H on O's site in monoclinic ZrO2 [P21/c] (threefold O site, charge +1) was studied in HSE, where its distance from H to Zr (the nearest Zr) equals 2.11 Å, its stretching force constant between H and Zr (the nearest Zr) equals 1.6 eV/Å², its distance from H to Zr (the 2nd to 3rd nearest Zr) equals 2.19 Å, its stretching force constant between H and Zr (the 2nd to 3rd nearest Zr) equals 0.3 eV/Å², its distance from H to O (the nearest O) equals 2.43 Å and its stretching force constant between H and O (the nearest O) equals 2.0 eV/Å².